First-principles data

DFT-r2SCAN predicts that Mg2Pb2ZnSe5 [Imm2, no. 44] has a ΔH_f of -0.87 eV per atom.

DFT-r2SCAN predicts that NaGaAsH [P63mc] has a ΔH_f of -0.44 eV per atom.

DFT (LDA) gives C4H5N3Se5 [P-1, no. 2] (remark: doubtful: it includes the strain energy of another functional's geometry) a ΔH_f of 0.09 eV per atom.

revTPSS predicts that ordered Ta0.25Nb0.75N [Cm, no. 8] (remark: doubtful: it includes the strain energy of another functional's geometry) has a ΔH_f of -1.21 eV per atom.

DFT-r2SCAN gives AgGaTe2 [Amm2, no. 38] a ΔH_f of -0.25 eV per atom. When AgGaTe2 (I-42d) is measured, the formation enthalpy is -140.2 kJ/mol.

rMS-RPBEl predicts that SrTaNiAs2 [I-4m2, no. 119] (remark: doubtful: it includes the strain energy of another functional's geometry) has a ΔH_f of -0.61 eV per atom.

PET-OMAD-S (machine-learned potential) gives PdGe [P6_3/mmc, no. 194] a ΔH_f of -0.41 eV per atom.

DFT-HSE06 predicts that La2Au4AgSn3 [P-4m2] has a ΔH_f of -0.63 eV per atom.